## EuRh6Si4 [P-6m2, no. 187]
DFT-r2SCAN results
R(450 nm): 49 %
R(550 nm): 55 %
R(633 nm): 54 %
R(650 nm): 54 %